{"formula": "fluorine incorporated in place of oxygen in a low-density amorphous InGaZnO₄ network (mass density 5.53 g/cm³)", "case": "first shell of the O site before the defect is introduced: Zn at 1.96 Å, In at 2.05 and 2.07 Å", "xc": "HISS", "remark": "a learned potential made the glass; not checked against measurements; one site in one model", "Fermi level, counted upwards from the conduction band minimum, at which the ion takes two electrons and parts into a neutral O vacancy and a distant ion (charge +1) [eV]": -0.04}
{"formula": "alpha-Ga₂O₃", "sg": "R-3c", "case": "Ca substitutional on Ga (Ca_Ga)", "xc": "r2SCAN with HSE06 band edges + a polaron self-interaction correction", "remark": "the host's gap may be too narrow; the carriers probably lie mostly on the host's atoms; this method missed its lab check", "acceptor ionization energy (0/-) [eV]": 1.25, "(0/-) charge transition level below the CBM [eV]": 3.39}
{"formula": "HfN", "sg": "Fm-3m", "case": "(110)[1-10] shear loading, all other σij = 0", "xc": "r2SCAN", "remark": "past the first instability in r2SCAN", "deformation energy (10.5% strain in shear) [meV per atom]": 95.3, "deformation energy (14% strain in shear) [meV per atom]": 160.1, "deformation energy (16.2% strain in shear) [meV per atom]": 202.7, "deformation energy (17.5% strain in shear) [meV per atom]": 228.0, "deformation energy (19.2% strain in shear) [meV per atom]": 261.2, "deformation energy (21% strain in shear) [meV per atom]": 293.6}
{"formula": "amorphous In-Ga-Zn oxide (In:Ga:Zn = 1:1:4)", "case": "Ga atom (neighbours O at 1.85, 1.87 and 1.89 Å; nearest metal Zn at 2.87 Å; 1.76 Å from the defect) with the most spin in its sphere at an O vacancy with one H 2.5 Å away (charge 0; as H on metal; the missing O was bonded to 1 In, 1 Ga and 2 Zn; the metals nearest to the vacant site are Ga at 1.8 Å, Zn at 2.1 Å, In at 2.4 Å, Zn at 2.5 Å and Ga at 3.3 Å)", "xc": "r2SCAN", "remark": "a learned potential made the glass; this form is never the stable one in HSE06", "s-projected atomic spin population (PAW sphere) [electrons]": 0.090, "p-projected spin density integrated over the atomic PAW sphere [electrons]": 0.105, "net spin of d character in the atom's projector augmented-wave sphere [electrons]": 0.008}
{"formula": "aqueous Hf(OH)3-NH2", "case": "before any attack on the bond shown by the dash", "xc": "B3LYP-D4/C-PCM", "Hf–N distance to the leaving group [Å]": 2.054}
{"formula": "near-interface H_i at the In₀.₅Ga₀.₅As(110)/Al₂O₃ interface", "case": "0.1 Å into the In0.5Ga0.5As from interface 2, the lower (110) face of In0.5Ga0.5As against Al2O3, bonded to 1 As at charge +1, bonded to 1 Ga at charge -1", "xc": "TASK", "remark": "one site in one model; its depth differs with its charge; the same calculation in HSE06 missed its lab check", "effective U for charge state 0 [eV]": -1.19}
{"formula": "a-InZnO (In:Zn = 1:1)", "case": "O atom (bonded to 3 In and 1 Zn; 2.92 Å from the defect) at an O vacancy with one H 4.6 Å away (charge -1; as H on metal; the missing O was bonded to 3 In and 1 Zn; the metals nearest to the vacant site are In at 1.7 Å, In at 2.3 Å, In at 2.5 Å, In at 2.5 Å and Zn at 3.5 Å)", "xc": "r2SCAN", "remark": "such values missed their lab check; a learned potential made the glass; it may ionize in a larger cell; metals trap two of the electrons, and in HSE06 such forms are almost never as stable as charge +1; the sign means little, as η is near 1", "¹⁷O quadrupole coupling constant (C_Q) [MHz]": -2.68, "EFG asymmetry parameter η": 0.98}
{"formula": "near-interfacial O_i defect in an a-Al₂O₃/a-InGa₃Zn₂O₈ stack", "case": "1.9 Å into the amorphous InGa3Zn2O8 from interface 1, bonded to 2 Ga + 1 Zn at charge +1, bonded to 1 Ga + 1 In + 1 Zn at charge -2", "xc": "r2SCAN", "remark": "one site in one model; shallow levels aren't counted; includes a wider rearrangement of the stack; the defect moves or rebonds away from this site", "stable charge state at the VBM of amorphous InGa₃Zn₂O₈ [e]": 1, "stable charge q with the Fermi energy at the amorphous InGa₃Zn₂O₈ conduction-band edge [e]": -2}
{"formula": "a bilayer of PtSSe (S-Pt-Se from the bottom) on PtSe2 in AbC AbC stacking", "case": "sites lettered from the bottom, anions in capitals, strained to a common lattice", "xc": "LDA", "remark": "not checked against measurements", "spacing of the atomic planes bounding the van der Waals gap [Å]": 2.210, "change in electrostatic potential from the bottom vacuum to the top vacuum [mV]": 361.9, "interlayer shear mode frequency in the rigid-layer approximation [cm⁻¹]": 37.0, "LB mode frequency (rigid-layer approximation) [cm⁻¹]": 39.6}
{"formula": "bare GaAs(110)", "case": "surface Ga atom (bonded to 3 As, and to O of the adsorbate; 0.5 Å below the adsorbate-free surface's top heavy atom; one of 2 alike) beside intact adsorbed O2, coverage 0.74 per nm²", "xc": "PBEsol ΔSCF on r2SCAN+rVV10 geometries", "remark": "its lab check passed, but had no case like this; its calibration, in a metal, may not carry over; a bond of the surface opens", "Ga 2p3/2 BE (vs. E_vac of the adsorbate-free surface, one-point calibration to experiment) [eV]": 1121.91}
{"formula": "cleavage of AlHF* into AlH* + F* on a D0₂₃ ZrAl₃(110) slab terminated by Al", "xc": "harmonic transition-state theory on RPBE//rev-vdW-DF2", "decadic logarithm of the forward rate coefficient in s⁻¹ at 200 °C": 9.1, "decadic logarithm of the forward rate coefficient in s⁻¹ at 300 °C": 9.8, "decadic logarithm of the forward rate coefficient in s⁻¹ at 400 °C": 10.3, "log10 kb (s⁻¹ per site, unit coverages) at 300 °C": 10.6}
{"formula": "Mo3Al", "sg": "Pm-3n", "case": "La on Mo's site", "xc": "r2SCAN", "remark": "not checked against measurements", "solution energy of La relative to bulk La and bulk Mo [eV]": 4.06}
{"formula": "(111) surface of germanium with one H atop every top-layer Ge atom", "case": "etch step I(g) → I (on its neighbour Ge), with the surface's Ge-Ge (the named bond) parted, which frees GeI3 (the first reaction of I• near the Ge-Ge back bond of (*Ge)GeI3), in-plane supercell area: 1.25 nm2", "xc": "transition-state theory on HSE06-D3(BJ)//r2SCAN+rVV10 with a ωB97M-V cluster correction", "remark": "r2SCAN+rVV10 missed its lab check on barriers; a barrierless path may exist; a lower path may exist; another bond may react more easily; semilocal DFT tends to lower or remove radicals' barriers; without the halogen atom's spin-orbit coupling", "log10 of the rate per vacant site in s⁻¹ for barrier crossing from the gas phase, 1 Torr and 25 °C": -5.4, "log10 of the rate per vacant site in s⁻¹ for barrier crossing from the gas phase, 1 Torr and 250 °C": -1.4, "log10 of the rate per vacant site in s⁻¹ for barrier crossing from the gas phase, 1 Torr and 600 °C": 0.9}
{"formula": "aqueous oxidation of the Si-P bond of SiH2(OH)-PH2 (a cluster model of phosphorus-doped silicon) by H2SO5", "case": "stepwise oxidation mechanism, with 3 additional explicit waters, etchant as a preformed complex at 1 M", "xc": "LC-ωPBE-D3(BJ)/SMD//B3LYP-D4", "remark": "this method missed its lab check; the change with temperature is unreliable; B3LYP-D4 and ωB97M-V disagree, so the saddle may be misplaced", "per-bond log10 TST rate (rate in s⁻¹) for 1 M preassociated etchant at T = 80 °C": -3.5, "per-bond log10 TST rate (rate in s⁻¹) for 1 M preassociated etchant at T = 130 °C": -2.6}
{"formula": "isolated Au_ad on Al(111) (biaxial tension, ε = 1.5%)", "xc": "RPBE", "remark": "the same calculation in r2SCAN+rVV10 missed its lab check on metal adatoms", "ΔE_ads from the free atom (negative = exothermic) [eV]": -2.964}
{"formula": "H₃PO₄ attack on cluster-modeled low-k organosilicate (Si(CH₃)(OH)₂-OSiH₃) in water with Si-O bond rupture", "case": "4 extra explicit H2O, [etchant] = 1 M, associative pathway", "xc": "r2SCAN-D4/SMD//B3LYP-D4", "remark": "this method missed its lab check", "Gibbs energy of activation at 25 °C taken as the largest increase from the reactants or any preceding minimum [kJ/mol]": 67.2, "lg(k/s⁻¹) per bond from Eyring theory at 25 °C and c(etchant) = 1 mol/L": 1.0}